Formula, Theory, Interfacial energy γ [J/m²]
NiAl on β-Ga2O3(001), r2SCAN meta-GGA, -1.26
Y3Si5–Si(110) interface, r2SCAN meta-GGA, 0.94
ScGa3–GaN(0001) interface, r2SCAN meta-GGA, 0.24
"PtSi–Si(001) interface, with Au segregation", r2SCAN meta-GGA, 0.79
ScCu–BP(001) interface, r2SCAN meta-GGA, -0.36
Er–ZnS(110) interface, r2SCAN meta-GGA, -4.53
Ti2Ga–ZnO(10-10) interface, r2SCAN meta-GGA, -1.63
Zr2Ni on Ge(001), r2SCAN meta-GGA, -0.35
Pd2As–BAs(110) interface, r2SCAN meta-GGA, 1.06
Ir2Si–α-Ga2O3(0001) interface, r2SCAN meta-GGA, 1.06
YRh2–F-terminated diamond(001) interface, r2SCAN meta-GGA, -2.91
PdSn3–InGaAs2(001) interface, r2SCAN meta-GGA, 0.60
Pt3Si–AlN(0001) interface, r2SCAN meta-GGA, 1.37
Hf2Si on 4H-SiC(0001), r2SCAN meta-GGA, 1.80
YPt2–AlGaN2(10-10) interface, r2SCAN meta-GGA, 1.02
Ru2Si–3C-SiC(110) interface, r2SCAN meta-GGA, 1.95
PdZn–β-Ga2O3(-201) interface, r2SCAN meta-GGA, 1.46
WSi2–CdTe(110) interface, r2SCAN meta-GGA, 2.35
ZrRu on AlGaN2(000-1), r2SCAN meta-GGA, 0.72
Mo2N–InGaP2(001) interface, r2SCAN meta-GGA, 1.09
AuGa–Ga2AsSb(110) interface, r2SCAN meta-GGA, 0.59
"TiSi2 on Si(001), with segregated Se", r2SCAN meta-GGA, 1.40
Ti4P3 on 4H-SiC(000-1), r2SCAN meta-GGA, 2.03
HfMo2–Ge(001) interface, r2SCAN meta-GGA, 0.44